PBE0-D3(BJ)/SMD//B3LYP-D4 predicts that the aqueous cleavage of the Si-O bond of Si(OSiH3)2(SiH3)-OSiH3 (a cluster model of silicon's native oxide) by F⁻ (associative pathway, 3 additional explicit waters, etchant concentration 1 mol/L) (remark: this method missed its lab check) has a free energy of activation ΔG_act (25 °C, max. rise from reactants or any prior minimum) of 74.8 kJ/mol and a common logarithm of the transition-state theory (TST) rate per bond per second in 1 molar etchant at 25 °C of -0.3.
ωB97M-V/SMD//B3LYP-D4 predicts that acid hydrolysis of the Y–O bond in the Y2O3 cluster model YCl2(H2O)-OY(OH)2(H2O) by aqueous H3O⁺ (explicit solvation by 3 extra waters, 1 molar etchant, hydrolytic mechanism) (remark: this method missed its lab check; the metal has fewer neighbors than in many solids, so may react far more easily than its film; the metal may hold too few waters; ωB97M-V's barriers on metals are below measured ones; forms with a further bridge, which can be much lower, were left out) has a free energy of activation ΔG_act (25 °C, max. rise from reactants or any prior minimum) of 59.2 kJ/mol and a common logarithm of the transition-state theory (TST) rate per bond per second in 1 molar etchant at 25 °C of 2.4.
LC-ωPBE-D3(BJ)/SMD//B3LYP-D4 gives the aqueous cleavage of the Si-O bond of SiH2(OH)-OSiH3 (a cluster model of hydrogen silsesquioxane) by water (helped by H3PO4) (3 further explicit waters, etchant at 1 mol/L, associative path) (remark: this method missed its lab check) a free energy of activation ΔG_act (25 °C, max. rise from reactants or any prior minimum) of 69.3 kJ/mol and a common logarithm of the transition-state theory (TST) rate per bond per second in 1 molar etchant at 25 °C of 0.7.
PBE0-D3(BJ)/SMD//B3LYP-D4 predicts that the splitting of the silicon–hydrogen bond of SiH(GeH3)F–H (a cluster mimicking SiGe) by the OH⁻ anion in water (associative pathway, 3 additional explicit waters, etchant concentration 1 mol/L) (remark: this method missed its lab check; rough, as its top isn't a saddle) has a free energy of activation ΔG_act (25 °C, max. rise from reactants or any prior minimum) of 45.8 kJ/mol and a common logarithm of the transition-state theory (TST) rate per bond per second in 1 molar etchant at 25 °C of 4.8.
ωB97M-V/SMD//B3LYP-D4 gives the aqueous cleavage of the Si-O bond of Si(OH)2-O in the ring Si(OH)2O(SiH2O) (a cluster model of strained SiO2) by HF with H3O⁺ (associative alternative to the most favorable pathway found, 1 M etchant as a preformed complex, 3 added explicit waters) (remark: this method missed its lab check; a structure keeps a stray imaginary mode) a free energy of activation ΔG_act (25 °C, max. rise from reactants or any prior minimum) of 39.3 kJ/mol.
LC-ωPBE-D3(BJ)/SMD//B3LYP-D4 predicts that the aqueous oxidation of the Si-Ge bond of SiH(GeH3)(OH)-GeH3 (a cluster model of SiGe) by HO2⁻ (3 further explicit waters, etchant at 1 mol/L, multistep oxidation) (remark: this method missed its lab check; ωB97M-V's barriers for Ge and SiGe are far above those from measured etch rates) has a free energy of activation ΔG_act (25 °C, max. rise from reactants or any prior minimum) of 54.3 kJ/mol and a common logarithm of the transition-state theory (TST) rate per bond per second in 1 molar etchant at 25 °C of 3.3.
ωB97M-V/SMD//B3LYP-D4 predicts that the wet-etch step in which aqueous HF2⁻ and NH4⁺ together break the Ta-O bond of the Ta2O5 model TaO(OH)2-OTaO(OH)2 (extra explicit H2O: 3, etchant: 1 mol/L, preassociated, pathway: metal binds incoming ligand first) (remark: this method missed its lab check; rough, as its top isn't a saddle; the metal has fewer neighbors than in many solids, so may react far more easily than its film; the metal may hold too few waters; ωB97M-V's barriers on metals are below measured ones; forms with a further bridge, which can be much lower, were left out) has a free energy of activation ΔG_act (25 °C, max. rise from reactants or any prior minimum) of 69.3 kJ/mol and a log10(k_Eyring/s⁻¹) per bond at 25 °C with 1 mol/L pre-associated etchant of 0.7.
r2SCAN-D4/SMD//B3LYP-D4 gives the HF/H3O⁺ pathway for Si–O cleavage of the SiO_xN_y model cluster Si(NH2)(OH)2-OSiH3 in water (associative route in 1 M pre-associated etchant with 3 extra explicit solvent waters) (remark: this method missed its lab check; probably overstates the barrier, as another protonated group would leave first) a free energy of activation ΔG_act (25 °C, max. rise from reactants or any prior minimum) of 50.7 kJ/mol and a log10(k_Eyring/s⁻¹) per bond at 25 °C with 1 mol/L pre-associated etchant of 3.9.
ωB97M-V/SMD//B3LYP-D4 gives the aqueous cleavage of the Si-N bond of Si(NH2)2-NH in the ring Si(NH2)2NH(SiH2NH)2 (a cluster model of silicon nitride) by water (helped by H3PO4) (3 further explicit waters, etchant at 1 mol/L, an alternative to the lowest path found, associative path) (remark: this method missed its lab check; ωB97M-V's Si-N barriers are far below those from measured etch rates) a free energy of activation ΔG_act (25 °C, max. rise from reactants or any prior minimum) of 68.1 kJ/mol.
ωB97M-V/C-PCM//B3LYP-D4 gives the aqueous cleavage of the Si-O bond of Si(CH(CH3)2)(OH)2-OSiH3 (a cluster model of a low-k film or a silane's monolayer) by HF (associative pathway, 3 additional explicit waters, etchant concentration 1 mol/L) (remark: this method missed its lab check) a free energy of activation ΔG_act (25 °C, max. rise from reactants or any prior minimum) of 73.5 kJ/mol and a common logarithm of the transition-state theory (TST) rate per bond per second in 1 molar etchant at 25 °C of -0.1.
ωB97M-V/SMD//B3LYP-D4 predicts that the aqueous cleavage of the Si-Si bond of SiH(OH)-SiH2 in the ring SiH(OH)(SiH2)3 (a cluster model of amorphous silicon) by HF2⁻ (associative pathway, 3 additional explicit waters, etchant concentration 1 mol/L) (remark: this method missed its lab check) has a free energy of activation ΔG_act (25 °C, max. rise from reactants or any prior minimum) of 43.3 kJ/mol, a common logarithm of the transition-state theory (TST) rate per bond per second in 1 molar etchant at 25 °C of 5.2 and a log_10 of the second-order transition-state theory rate constant per bond in M⁻¹ s⁻¹ (25 °C, dilute limit) of 5.2.
DLPNO-CCSD(T)/CBS//B3LYP-D4 plus ωB97M-V/SMD solvation gives HF2⁻-mediated Si–N bond breaking in the SiH(OH)2-NHSiH3 cluster model of silicon nitride in water (associative pathway, 3 additional explicit waters, etchant concentration 1 mol/L) (remark: this method missed its lab check; ωB97M-V's Si-N barriers are far below those from measured etch rates) a free energy of activation ΔG_act (25 °C, max. rise from reactants or any prior minimum) of 65.4 kJ/mol and a common logarithm of the transition-state theory (TST) rate per bond per second in 1 molar etchant at 25 °C of 1.3.
PBE0-D3(BJ)/SMD//B3LYP-D4 predicts that the wet-etch reaction in which aqueous HF2⁻ cleaves the Si-N bond of SiH3-NHSiH3 (a molecular model of polysilazane or H-rich nitride) (associative pathway, 3 additional explicit waters, etchant concentration 1 mol/L) (remark: this method missed its lab check; ωB97M-V's Si-N barriers are far below those from measured etch rates) has a free energy of activation ΔG_act (25 °C, max. rise from reactants or any prior minimum) of 47.4 kJ/mol and a common logarithm of the transition-state theory (TST) rate per bond per second in 1 molar etchant at 25 °C of 4.5.
ωB97M-V/SMD//B3LYP-D4 predicts that the aqueous cleavage of the Ti-N bond of Ti(NH2)3-NHTi(NH2)3 (a cluster model of a nitrogen-rich nitride of Ti) by HF (extra explicit waters: 3, etchant: 1 M, path: new group binds to the metal first) (remark: this method missed its lab check; the metal has fewer neighbors than in many solids, so may react far more easily than its film; the metal may hold too few waters; ωB97M-V's barriers on metals are below measured ones; forms with a further bridge, which can be much lower, were left out) has a largest free energy barrier at 25 °C measured from the reactants or any preceding on- or off-pathway minimum of 40.8 kJ/mol and a common logarithm of the transition-state theory (TST) rate per bond per second in 1 molar etchant at 25 °C of 5.6.
ωB97M-V/C-PCM//B3LYP-D4 predicts that acid hydrolysis of the Al–Sb bond in the AlSb cluster model Al(OH)2(H2O)-SbH2 by aqueous H3O⁺ (explicit solvation by 3 extra waters, 1 molar etchant, hydrolytic mechanism) (remark: this method missed its lab check; the metal has fewer neighbors than in many solids, so may react far more easily than its film; the metal may hold too few waters; ωB97M-V's barriers on metals are below measured ones) has a free energy of activation ΔG_act (25 °C, max. rise from reactants or any prior minimum) of 45.2 kJ/mol and a common logarithm of the transition-state theory (TST) rate per bond per second in 1 molar etchant at 25 °C of 4.9.
r2SCAN-D4/SMD//B3LYP-D4 predicts that the aqueous cleavage of the Si-Si bond of SiH(SiH3)2-SiH3 (a cluster model of silicon) by HF with H3O⁺ (3 further explicit waters, etchant at 1 mol/L, its parts already together, an alternative to the lowest path found, direct path with no adduct) (remark: this method missed its lab check) has a free energy of activation ΔG_act (25 °C, max. rise from reactants or any prior minimum) of 151.9 kJ/mol.
PBE0-D3(BJ)/SMD//B3LYP-D4 gives aqueous-phase Si–N bond breaking by HCl in silicon nitride modeled by the Si(OH)3-NH2 cluster (associative route in 1 M pre-associated etchant with 3 extra explicit solvent waters) (remark: this method missed its lab check; ωB97M-V's Si-N barriers are far below those from measured etch rates) a free energy of activation ΔG_act (25 °C, max. rise from reactants or any prior minimum) of 55.8 kJ/mol and a log10(k_Eyring/s⁻¹) per bond at 25 °C with 1 mol/L pre-associated etchant of 3.0.
ωB97M-V/SMD//B3LYP-D4 predicts that the aqueous cleavage of the Al-O bond of Al(OH)2(H2O)-OSi(OH)3 (a cluster model of a silicate of Al) by NH2OH (by its O) (extra explicit waters: 3, etchant: 1 M, path: new group binds to the metal first) (remark: this method missed its lab check; the metal has fewer neighbors than in many solids, so may react far more easily than its film; the metal may hold too few waters; ωB97M-V's barriers on metals are below measured ones; forms with a further bridge, which can be much lower, were left out) has a free energy of activation ΔG_act (25 °C, max. rise from reactants or any prior minimum) of 55.9 kJ/mol and a common logarithm of the transition-state theory (TST) rate per bond per second in 1 molar etchant at 25 °C of 3.0.
ωB97M-V/C-PCM//B3LYP-D4 gives aqueous Si-Ge oxidation by CH3CO3H (SiGe cluster model: Si(GeH3)2F-GeH3) (extra explicit H2O: 3, etchant: 1 mol/L, reaction type: multistep oxidation) (remark: this method missed its lab check; ωB97M-V's barriers for Ge and SiGe are far above those from measured etch rates) a free energy of activation ΔG_act (25 °C, max. rise from reactants or any prior minimum) of 91.2 kJ/mol and a common logarithm of the transition-state theory (TST) rate per bond per second in 1 molar etchant at 25 °C of -3.2.
PBE0-D3(BJ)/SMD//B3LYP-D4 predicts that the Si-N bond-breaking reaction in wet etching of silicon nitride by aqueous HF plus H3O⁺ (cluster model Si(NH2)F2-N(SiH3)2) (associative alternative to the most favorable pathway found, 1 M etchant as a preformed complex, 3 added explicit waters) (remark: this method missed its lab check; ωB97M-V's Si-N barriers are far below those from measured etch rates) has a free energy of activation ΔG_act (25 °C, max. rise from reactants or any prior minimum) of 31.0 kJ/mol.
PBE0-D3(BJ)/SMD//B3LYP-D4 predicts that HF2⁻-mediated Si–N bond breaking in the Si(OH)3-NHSi(OH)3 cluster model of silicon nitride in water (associative pathway, 3 additional explicit waters, etchant concentration 1 mol/L) (remark: this method missed its lab check; ωB97M-V's Si-N barriers are far below those from measured etch rates) has a free energy of activation ΔG_act (25 °C, max. rise from reactants or any prior minimum) of 48.0 kJ/mol and a common logarithm of the transition-state theory (TST) rate per bond per second in 1 molar etchant at 25 °C of 4.4.
ωB97M-V/C-PCM//B3LYP-D4 gives the aqueous cleavage of the Si-C bond of SiF3-CH3 (a cluster model of a low-k organosilicate) by water (2 further explicit waters, in pure water, an alternative to the lowest path found, associative path) (remark: this method missed its lab check) a free energy of activation ΔG_act (25 °C, max. rise from reactants or any prior minimum) of 170.7 kJ/mol.
ωB97M-V/SMD//B3LYP-D4 gives the aqueous cleavage of the Si-Cl bond of Si(OSiH3)2(OH)-Cl (a cluster model of SiO2 with leftover Cl) by water (helped by HF) (associative pathway, 3 additional explicit waters, etchant concentration 1 mol/L) (remark: this method missed its lab check) a free energy of activation ΔG_act (25 °C, max. rise from reactants or any prior minimum) of 47.0 kJ/mol, a common logarithm of the transition-state theory (TST) rate per bond per second in 1 molar etchant at 25 °C of 4.6 and a log_10 of the second-order transition-state theory rate constant per bond in M⁻¹ s⁻¹ (25 °C, dilute limit) of 4.6.
r2SCAN-D4/SMD//B3LYP-D4 gives the aqueous cleavage of the Si-Cl bond of Si(OSiH3)2(OH)-Cl (a cluster model of SiO2 with leftover Cl) by F⁻ (3 further explicit waters, etchant at 1 mol/L, associative path) (remark: this method missed its lab check) a free energy of activation ΔG_act (25 °C, max. rise from reactants or any prior minimum) of 21.9 kJ/mol and a common logarithm of the transition-state theory (TST) rate per bond per second in 1 molar etchant at 25 °C of 9.0.